Q: What does r²SCAN give for a neutral In-on-Zn antisite in Au2 In1 Zn2 [P4/mbm] (supercell size: 30 atoms, reference: pure elements)?
A: The defect formation energy is 0.30 eV.

Task: estimate the HSE06 result for a neutral vacant La site (18-fold site) in B1 La1 Ni3 Pd1 [P6/mmm] (supercell size: 36 atoms, reference: pure elements) (remark: doubtful: it includes the strain energy of another functional's geometry).
Answer: defect formation energy 2.63 eV

Task: estimate the PET-OMAD-S (machine-learned potential) result for a neutral Ta-on-Hf antisite (next to 6 S) in Hf2 S4 Se2 Ta1 [P3m1] (supercell size: 36 atoms, reference: pure elements) (remark: doubtful: it includes the strain energy of another functional's geometry).
Answer: defect formation energy 1.89 eV

Task: estimate the PBEsol result for neutral H at an interstitial site in Chevrel-phase KMo6S8 (supercell size: 30 atoms, reference: pure elements).
Answer: defect formation energy -0.16 eV